Computed values

monoclinic SnPbSr (C2/m) by r²SCAN → volume 33 Å³ per atom